DFT results

At the r2SCAN+rVV10 level, CsSbTe2 [P21/c] shows a formation energy of -0.64 eV/atom.

According to DFT-r2SCAN, Tm$_{4}$Mn$_{4}$Sn$_{7}$ [I4/mmm, no. 139] has a formation energy of -0.49 eV/atom.

At the DFT-r2SCAN level, Sr$_{3}$Au$_{2}$Al$_{9}$ [Immm, no. 71] shows a formation energy of -0.36 eV/atom.

According to r2SCAN+rVV10, Na5 Se5 U1 [C2/m] has a formation energy of -1.35 eV/atom.

At the r2SCAN+rVV10 level, K3PbPu3S8 [R-3m] shows a formation energy of -1.65 eV/atom.

At the DFT-r2SCAN level, Ir2CrGa [P4/mmm] shows a formation energy of -0.37 eV/atom.

According to DFT-r2SCAN, Fe$_{3}$Ru [P4/mmm, no. 123] has a formation energy of 0.02 eV/atom.

According to r2SCAN+rVV10, Cs$_{2}$BaCdBr$_{6}$ [P2$_{1}$/c, no. 14] has a formation energy of -1.88 eV/atom.

According to DFT-r2SCAN, Nb$_{2}$PtGa$_{3}$ [P6$_{3}$/mmc, no. 194] has a formation energy of -0.57 eV/atom.

At the r2SCAN+rVV10 level, Ba2MnSe3 [Pnma] shows a formation energy of -1.94 eV/atom.

At the r2SCAN+rVV10 level, Sn$_{2}$GeSe$_{3}$ [P3m1, no. 156] shows a formation energy of -0.34 eV/atom.

At the DFT-r2SCAN level, Li$_{15}$Au$_{4}$ [I$\bar{4}$3d, no. 220] shows a formation energy of -0.34 eV/atom.

According to DFT-r2SCAN, Ni6AlGe [P4/mmm] has a formation energy of -0.34 eV/atom.

At the DFT-r2SCAN level, LaZrCo [P4/nmm, no. 129] shows a formation energy of -0.12 eV/atom.

According to r2SCAN+U, CuGaF5 [Immm] has a formation energy of -2.42 eV/atom.

According to r2SCAN+U+rVV10, FeRu$_{2}$(CO)$_{6}$Cl$_{6}$·3H$_{2}$O [P$\bar{1}$, no. 2] has a formation energy of -0.99 eV/atom.

At the DFT-r2SCAN level, SrCoNiSi$_{2}$ [I$\bar{4}$m2, no. 119] shows a formation energy of -0.51 eV/atom.

According to DFT-r2SCAN, EuZn$_{2}$PN$_{4}$ [I$\bar{4}$2m, no. 121] has a formation energy of -0.72 eV/atom.

According to r2SCAN+rVV10, Bi2Sn3S6 [C2/m] has a formation energy of -0.45 eV/atom.

At the DFT-r2SCAN level, Bi$_{2}$TiO$_{5}$ [Cmcm, no. 63] shows a formation energy of -1.97 eV/atom.

According to DFT-r2SCAN, NdNiGa [Pnma, no. 62] has a formation energy of -0.58 eV/atom.

According to r2SCAN+rVV10, TlCdGeBr$_{5}$ [C2/c, no. 15] has a formation energy of -0.78 eV/atom.

At the DFT-r2SCAN level, BaN2F [Pmmn] shows a formation energy of -1.76 eV/atom.

According to DFT-r2SCAN, Sc$_{3}$Sn [P6$_{3}$/mmc, no. 194] has a formation energy of -0.51 eV/atom.

According to r2SCAN+rVV10, C4H6N8S2 [P21/c] has a formation energy of 0.16 eV/atom.

According to DFT-r2SCAN, Pd$_{8}$AuSi$_{2}$ [Immm, no. 71] has a formation energy of -0.40 eV/atom.

At the DFT-r2SCAN level, Ta$_{2}$Nb$_{5}$Fe [Pbam, no. 55] shows a formation energy of 0.03 eV/atom.

According to r2SCAN+rVV10, KCaInTe$_{3}$ [Cmcm, no. 63] has a formation energy of -1.18 eV/atom.

At the DFT-r2SCAN level, Lu$_{3}$Ru$_{2}$Hg [P4/mmm, no. 123] shows a formation energy of -0.55 eV/atom.

At the DFT-r2SCAN level, Pt$_{7}$Ag [Fm$\bar{3}$m, no. 225] shows a formation energy of -0.01 eV/atom.

At the DFT-r2SCAN level, NaNpTiO$_{6}$ [P$\bar{3}$1c, no. 163] shows a formation energy of -2.75 eV/atom.

According to DFT-r2SCAN, Dy$_{2}$SiO$_{4}$Se [Pbcm, no. 57] has a formation energy of -3.33 eV/atom.